Simulation summary

RPBE gives B impurity in the Σ5 (001) twist GB of bcc W (area per solute atom of 1.00 nm²) (remark: the same calculation in r2SCAN missed its lab check) an E_seg at the most stable segregation site, relative to an interstitial site in bulk W (negative if bound) of -4.06 eV.